DFT results

ωB97X-D3(BJ) run on gas-phase addition Nb((CH3)3CN)(N(CH3)2)3 + H2 → NbH((CH3)3CNH)(N(CH3)2)3 finished: Hirshfeld atomic charge q(Nb) in the product = 0.76 e
ωB97X-D3(BJ) run on gas-phase addition pathway from Nb((CH3)3CN)(N(CH3)2)3 + SiH4 to Nb((CH3)3CNH)(N(CH3)2)3(SiH3) finished: Hirshfeld atomic charge q(Nb) in the product = 0.72 e
ωB97X-D3(BJ) run on gas-phase insertion NbH3Cp2 + SiH2 → NbH2(SiH3)Cp2 finished: Hirshfeld atomic charge q(Nb) in the product = 0.39 e, Hirshfeld atomic charge q(Si) in the product = 0.08 e